## Hf$_{6}$WSi (Pm$\bar{3}$)
HSE06 results
energy of formation: 0.1 eV per atom

## Pt$_{7}$Al (Fm$\bar{3}$m)
HSE06 results
bulk modulus: 260 GPa